Computed values

Q: What does r²SCAN give for Cs2Li2GeO4 in P-1?
A: The bulk modulus is 40 GPa.

Q: What does r²SCAN give for SrGa2N2 in R-3m?
A: The bulk modulus is 122 GPa.

Task: estimate the r²SCAN+rVV10 result for LaFeSi in P4/nmm.
Answer: bulk modulus 66 GPa

Task: estimate the r²SCAN result for V2Si2O7 in Fd-3m.
Answer: bulk modulus 283 GPa